According to SevenNet-0 (machine-learned potential), Zn2SnGeO6 (R3) has a V/N of 11.1 Å³ per atom.
At the MACE-MPA-0 (machine-learned potential) level, CuGaSiO4 (I212121) (at 3 GPa) shows a V/N of 11.4 Å³ per atom.